HSE06 run on HfCa6O8 (space group Fmmm) finished: computed smallest direct band-gap energy Eg,dir = 5.46 eV, theoretical density = 4.29 g/cm^3, energy relative to competing phases = 38 meV atom⁻¹
r²SCAN+rVV10 run on CaP2O6N2H6 (space group P2_1/c) finished: E_form = -1.7 eV atom⁻¹
HSE06 run on Ga4Cu4Si7P12S4 (space group P-4) finished: computed smallest direct band-gap energy Eg,dir = 1.83 eV, theoretical density = 3.50 g/cm^3
r2SCAN run on Sc2BiBa4O6 (space group I4/mmm) finished: bulk modulus K = 73 GPa
HSE06 run on MoFe7P8Se8 (space group P1) finished: computed energy band gap = 0.9 eV
r2SCAN run on Ac4AsSe3 (space group Pm-3m) finished: theoretical density = 7.92 g/cm^3, energy relative to competing phases = 1 meV atom⁻¹, cohesive energy per atom = 5.16 eV atom⁻¹, DOS at the Fermi level = 0.42 per eV per atom
r²SCAN+U run on LaRbF4 (space group R-3m) finished: computed energy band gap = 7.1 eV
r2SCAN run on Zn2La2O5 (space group Ima2) finished: theoretical density = 6.55 g/cm^3, energy relative to competing phases = 53 meV atom⁻¹, cohesive energy per atom = 5.50 eV atom⁻¹
r2SCAN run on Ta3Sr11O18 (space group P-3) finished: V/N = 16 Å3/atom
r2SCAN run on Cr2GeN (space group Cmcm) finished: V/N = 12 Å3/atom
r2SCAN run on Pb2Al3Zr4C5 (space group R3m) (remark: the magnetic order is undecided) finished: total magnetic moment per atom = 0.0 μB/atom
HSEsol run on Al11Be2Ag11Te24 (space group C2) finished: V/N = 29 Å3/atom